First-principles data

r2SCAN+rVV10//rev-vdW-DF2 predicts that MoBr4* → MoBr3* + Br* on H-precovered, Si-terminated Mo3Si(110) (14.8 H/nm²) (1.35 nm² cell) (remark: the same calculation in rev-vdW-DF2 missed its lab check on clean surfaces' barriers; the layer rearranges into a higher form than its reference, and a lower one may exist) has an energy of the transition state relative to the gas-phase reactant of -2.75 eV and an energy of the transition state less that on the clean surface, both relative to the gas of 0.40 eV.
PBEsol on rescaled r2SCAN geometries predicts that Cl trapped at a vacancy of Si in MoSi2 (I4/mmm) (Cl next to 5 Mo and 9 Si, including the vacancy's formation, Cl taken from Cl2 gas, removed Si referred to the pure element) (remark: not checked against measurements; vacancy energies converge slowly with the cell's size in this crystal) has a solution energy (without zero-point energy) of 3.35 eV and a solution energy (with zero-point energy from r2SCAN) of 3.37 eV.
r2SCAN+rVV10 predicts that Zn dopant at the coincidence-site-lattice interface between Ru(0001) and two stacked graphene sheets (one solute atom per 0.82 nm², matched at 13:16 surface cells, rotated by 13.9°, graphene strained by -1% and -1%) (remark: the same calculation in r2SCAN missed its lab check; an idealized interface, with no sites tried inside the graphene) has a Rice-Wang change in the work of separation per solute atom (negative if embrittling) (solute on the Ru fracture surface) of -0.18 eV and a change in the work of separation per area (solute on the Ru fracture surface) of -0.04 J/m².
TASK gives La on Si's site near the interface of SiO2 on the polar faces of 4H-SiC (3.0 Å into the amorphous SiO2 from interface 2, the C face, (000-1), of 4H-SiC against SiO2, at a site bonded to 1 C + 3 O) (remark: one site in one model; shallow levels aren't counted; includes a wider rearrangement of the stack) a stable charge with the Fermi level at the VBM of 4H-SiC of 1 e and a stable charge with the Fermi level at the CBM of 4H-SiC of -1 e.
hybrid DFT (HSE06) predicts that V_Si near the interface of Hf0.5Zr0.5O2/SiO2 on Si(001) (1.7 Å into the Si from interface 1, the upper (001) face of Si against SiO2, at a site bonded to 4 Si) (remark: one site in one model; this method missed its lab check) has an isotropic Si-29 hyperfine coupling of the atom with the most spin (charge state -1) of -443.8 MHz.
r2SCAN ΔSCF on r2SCAN+rVV10 geometries gives a C atom (in C2H6In; bonded to 3 H and In; one of 2 alike) of the adsorbed product of the step O-H* + InMe3 → O-InMe2* + CH4 on α-quartz SiO2(10-10) bearing 7.6 vicinal Si-OH per nm² (coverage 0.76 per nm²) (remark: its lab check passed, but had no case like this; the product may have lower forms) a core-level C 1s binding energy (from the vacuum level of the adsorbate-free surface, calibrated to one measured line) of 289.37 eV.
rev-vdW-DF2 gives CH3OH adsorbed on Mo(110) precovered with 3.6 PF3 per nm² (1.12 nm² cell) a net Bader charge on the adsorbate of 0.07 e, a work function change on adsorption of -0.29 eV and a highest harmonic wavenumber of the adsorbate of 3428 cm-1.
r2SCAN+rVV10 predicts that the band of the bend of OH bonded to Hf and Si (2 modes per cell) at the reacting site after the step O-H* + HfCl4 → O-HfCl3* + HCl on OH-terminated Si(111) (one OH per surface Si atom) (1.2 nm² cell) (remark: an idealized termination; the product may have lower forms) has a harmonic wavenumber (intensity-weighted mean) of 1045 cm-1 and a harmonic wavenumber with D in place of H of 782 cm-1.
DFT-PBEsol gives the band of the O-H stretch of hydrogen-bonded OH bonded to two Al (the lower in wavenumber of 2 such; one mode per cell) at the reacting site after the step O-SiMe3* + ZnEt2 → O-ZnEt* + SiMe3Et (earlier: SiMe3(NMe2) binds at O-H and loses NMe2 as HNMe2) on hydroxylated α-Al2O3(0001), with 15.3 bridging OH per nm² (1.4 nm² cell) (remark: such values missed their lab check in r2SCAN+rVV10; another conformer than in r2SCAN+rVV10; the product may have lower forms) a harmonic wavenumber of 3281 cm-1.
PBEsol with spin–orbit coupling + Landauer transport predicts that Sn solute at the fcc Ir Σ3 (111)[1-10] STGB (coherent twin) (substituting for Ir, 3.12 solute atoms per nm²) (remark: the same calculation in r2SCAN missed its lab check on pure metals' clean boundaries; may not be converged) has a specific resistance added to the clean boundary's of 0.253 fΩ m², a specific resistance of 0.390 fΩ m², a mean electron reflection probability of 41.4 % and a Landauer conductance per area of 1.061 ×10¹⁵ S/m².
DFT (r2SCAN) gives B1-phase Al0.67Sc0.33N with Mg occupying 4.17% and Ti occupying 4.17% of cation sites (stress-free, one quasi-random Al28Sc16Ti2Mg2N48 cell) (remark: not checked against measurements) a lattice constant a of 4.237 Å.
RPBE//rev-vdW-DF2 predicts that the reaction MoH2(NH3)Cp2* → MoH(NH3)Cp2* + H* on Mo/N-terminated β-Mo2N(001) (remark: an adsorbate's ring lies on the surface, and has nearly left its metal; the barrier may be far too high, as the path may not begin at the reactant's lowest pose) has an activation barrier from the adsorbed reactant of 0.61 eV.
HISS gives a hafnium–vacancy defect pair (Hf_{Ga}–V_{Ga}) in β-Ga2O3 (C2/m, monoclinic) (on the Ga site with 4 O neighbours at a mean 1.84 Å and the Ga site with 4 O neighbours at a mean 1.84 Å, net spin 1 μB at charge -1 and 0 μB at charge -2, in a metastable form at charge -2) (remark: it has rearranged away from the named sites; one charge is never the lowest (negative U); the host also self-traps holes; from an extrapolated curve; such barriers missed their lab check, and real ones can be far lower) a classical capture barrier from the configuration-coordinate curves (hole capture at charge -2) of 0.44 eV.
hybrid DFT (HSE06) predicts that amorphous SnO2 with an O vacancy (mean over sites, Fermi level at the conduction band minimum, against ½O2) (remark: a learned potential made the glass; not checked against measurements; some of its traps are shallow in r2SCAN, and may ionise in a larger cell; at some sites another trap is over 1 eV lower) has a formation energy (charge 0) of 3.08 eV.
DFT-PBEsol predicts that an unsupported (11-20) film with a thickness of 1.84 nm, made of Co (P63/mmc, hexagonal) (15 atomic layers) (remark: a lower magnetic state may have been missed) has a density of states at the Fermi level of 0.798 states/(eV atom).
HSE06 on r2SCAN geometries predicts that an O atom (bonded to 2 Ga and 2 Zn; 3.74 Å from the defect) at interstitial H (charge -1; as a hydroxyl; nearest metals Ga at 2.5 Å, Zn at 2.6 Å, Zn at 2.8 Å, Zn at 2.8 Å and Ga at 3.1 Å) in amorphous Ga-Zn mixed oxide with a molar Ga-to-Zn ratio of 1:1 (remark: such values missed their lab check; a learned potential made the glass; metals trap two of the electrons; includes a lasting rearrangement of the glass; the sign means little, as η is near 1) has a quadrupole coupling C_Q of ¹⁷O of 1.89 MHz.
DFT (r2SCAN) gives an O atom (bonded to 4 In; 3.12 Å from the defect) at interstitial H (charge +1; as a hydroxyl; nearest metals In at 2.5 Å, In at 2.6 Å, In at 2.7 Å, In at 2.8 Å and In at 3.0 Å) in In2O3 in the amorphous phase (remark: not checked against measurements; a learned potential made the glass; without the cell's charged background, about 0.2 eV higher per unit of positive charge; with the core hole its sign may differ) an initial-state O 1s binding-energy shift (relative to its element's mean in the defect-free film) of 0.14 eV and an initial-state O 1s binding-energy shift (relative to the same atom without the defect) of 0.06 eV.
DFT (r2SCAN) predicts that a phosphorus–hydrogen defect pair (P_{Te}–H_{i}) in CdTe (charge 0, atom: Te with 4 Cd at 2.77 to 2.87 Å, 3.9 Å from the defect) has a Bader charge of Te (ground state) of -0.59 e and a change in the Bader charge of Te (from the perfect crystal) of 0.01 e.
rev-vdW-DF2 on r2SCAN+rVV10 geometries gives the reaction Te-O + H2O → Te-OH + H-O of one molecule with one Te-O bond in TeO2 glass (at one 2.02 Å bond picked as typical, with the attacked Te bonded to 4 O, and the leaving O to 2 Te at an angle of 119° to the bond) (remark: barely checked against measurements; a learned potential made the glass; probably about 0.2 eV too low, to judge by coupled cluster on molecules; the attacked bond doesn't fully break) a transition-state energy (relative to the free gas and the empty glass) of 1.04 eV and an activation barrier (from the molecule's lowest state beside the bond) of 0.71 eV.
HSE06 on r2SCAN geometries predicts that an O atom (bonded to 4 In at 2.09 to 2.26 Å) in amorphous In-Ga mixed oxide with a molar In-to-Ga ratio of 3:1 (defect-free, quenched sample 8) (remark: such values missed their lab check; a learned potential made the glass) has a quadrupole coupling C_Q of ¹⁷O of 2.79 MHz.
ωB97M-V/SMD//B3LYP-D4 with no outer waters predicts that the aqueous equilibrium [Mo(OH)4(H2O)2] + H4SiO4 ⇌ [Mo(H3SiO4)(OH)3(H2O)] + 2 H2O (ligand, in any protonation state: silicate) (remark: not checked against measurements, and ωB97M-V/SMD's mean absolute error on binding constants is 9.3 log units) has a log10 of the equilibrium constant at 25 °C of 3.8 and a standard Gibbs energy of reaction at 25 °C of -21.6 kJ/mol.
HISS predicts that a vacancy of O next to interstitial H in monoclinic HfO2 (P21/c) (on the O site with 4 Hf neighbours at a mean 2.20 Å, net spin 1 μB at charge 0 and 0 μB at charge -1, in a metastable form at charge 0) (remark: one charge is never the lowest (negative U)) has a mass-weighted displacement ΔQ between the charge states (0/-1) of 4.37 amu^½ Å and a largest displacement of an atom between the charge states (0/-1) of 1.57 Å.
r2SCAN ΔSCF on r2SCAN+rVV10 geometries gives a C atom (in C6H16NSi; bonded to 3 H and C; one of 4 alike) of reacted SiH3(NiPr2) (split into C6H16NSi (on Cu) and H (on Cu)) on clean (100) surface of copper (coverage 0.99 per nm²) (remark: its lab check passed, but had no case like this; other products may be lower; the hole is probably overscreened in this small cell; a charge-transfer final state, so the main line may lie higher) a core-level C 1s binding energy (from the Fermi level, calibrated to one measured line) of 284.97 eV.
DFT (r2SCAN) gives an unsupported (100) film with a thickness of 0.74 nm, made of Ni2Si (Pnma, orthorhombic) (18 atomic layers, both faces Ni-terminated and cut 0.63 Å above the next Ni layer, 300 K, current along [001]) (remark: not checked against measurements) a ballistic conductance per width of 5.20 G₀/nm, a ballistic conductance per cross-sectional area of 0.545 ×10¹⁵ S/m², a ratio to the bulk's ballistic conductance per area of 0.902 and a ratio to the bulk's conductivity (at the same constant relaxation time) of 0.596.
rev-vdW-DF2//r2SCAN+rVV10 predicts that the etch step (*Ge)SiCl3 + Cl(g) → *Ge• + SiCl4(g) (Cl• breaking the last Si-Ge back bond, from the Si side) on Ge(111):H with one H per top Ge (1.25 nm² cell) (remark: not checked against measurements; without the halogen atom's spin-orbit coupling) has a reaction energy (from the separated reactants to the separated products, at the best site found) of -1.76 eV.
DFT (r2SCAN) predicts that an O atom (bonded to 1 In and 2 Ga; 2.69 Å from the defect) at an O vacancy with one H 3.2 Å away (charge -1; as H on metal; the missing O was bonded to 3 In and 1 Ga; the metals nearest to the vacant site are Ga at 1.7 Å, In at 1.8 Å, In at 2.5 Å, Ga at 3.6 Å and Ga at 3.7 Å) in amorphous In-Ga oxide (In:Ga = 1:1) (remark: such values missed their lab check; a learned potential made the glass; metals trap two of the electrons, and in HSE06 such forms are almost never as stable as charge +1) has a quadrupole coupling C_Q of ¹⁷O of 4.03 MHz and a field-gradient asymmetry η of 0.27.
PBEsol on HSE06 geometries predicts that sulfur on a lattice site in cubic diamond (C) (charge -1, spin 1/2, about C2v symmetry, nucleus: C with 3 C at 1.44 to 1.54 Å and 1 S at 1.71 Å, 1.71 Å from the atom with the most spin, mean of 2 alike) (remark: probably depends on the cell's size) has an isotropic ¹³C hyperfine coupling a of 4.09 MHz, an axial ¹³C hyperfine coupling b (A∥ = a + 2b) of 1.07 MHz and a net spin on the atom (in its Voronoi cell) of 0.018 electrons.
r2SCAN+rVV10 predicts that the reaction AsH2C(CH3)3(g) + Cl* → AsHC(CH3)3* + HCl(g) (exchange with a surface group; the molecule's H atom bonds to the surface group's Cl atom, and the rest of the molecule stays on the surface) at a surface Ga atom at the trench's edge on β2(2×4) reconstruction of otherwise bare GaAs(001) (a neighbouring As bears H, 2.55 nm² cell) (remark: not checked against measurements; a higher saddle may lie on the way; a lower path may exist; the barrier may be largely the molecule's release from another site) has an activation barrier (from the adsorbed state) of 2.25 eV, a transition-state energy (relative to the separated reactants) of 1.09 eV and a reverse barrier (from the adsorbed products) of 1.36 eV.
DFT (r2SCAN) gives a lanthanum–hydrogen defect pair (La_{Zr}–H_{i}) in HfZrO4 (Pc, monoclinic) (polar orthorhombic phase, Hf and Zr in alternate (001) planes, charge 0, atom: O with 1 H at 0.97 Å, 1 Zr at 2.13 Å, 1 Hf at 2.24 Å and 1 La at 2.47 Å, 1.0 Å from the defect) a Bader charge of O (ground state) of -1.34 e and a change in the Bader charge of O (from the perfect crystal) of -0.02 e.
PW6B95-D3(BJ)//ωB97X-D3(BJ) predicts that the gas-phase reaction HfCp2Cl2 + cyclo[NHSiH2NHSiH2] → Hf(NHSiH2NHSiH2(cyclo[CHCHCHCHCH]))CpCl2 (second reactant: a molecular model of a silazane ring of two Si; surface modeled: silicon nitride) (remark: not checked against measurements; another of the model's groups binds in the highest saddle, which may lie too low; a structure keeps a stray imaginary mode; part of the path wasn't followed, so the barrier may be higher) has an activation enthalpy at 298 K (from separated reactants, singlet path) of 64.0 kJ/mol.
HSE06 on r2SCAN geometries gives an O atom (neighbours Zn at 1.98 Å (which has 5 O), In at 2.06 Å (5 O), In at 2.18 Å (5 O); 3.78 Å from the defect) at an O vacancy with one H 4.4 Å away (charge -1; as H on metal; the missing O was bonded to 3 In; the metals nearest to the vacant site are In at 1.5 Å, In at 2.2 Å, Ga at 2.5 Å, In at 2.7 Å and In at 3.5 Å) in amorphous multicomponent oxide with In, Ga and Zn cations in a mole ratio of 3:1:2 (remark: such values missed their lab check; a learned potential made the glass; it may ionize in a larger cell; metals trap two of the electrons, and in HSE06 such forms are almost never as stable as charge +1; includes a lasting rearrangement of the glass) a quadrupole coupling C_Q of ¹⁷O of 5.57 MHz and a field-gradient asymmetry η of 0.53.
r2SCAN-D4//ωB97X-D3(BJ) predicts that gas-phase Sc(N(CH3)2)3 + Cl -> Sc(CH3NCH2)(N(CH3)2)2 + HCl (remark: the same calculation in ωB97M-V missed its lab check on transition metals' reaction enthalpies) has a reaction enthalpy at 298 K of -104.9 kJ/mol.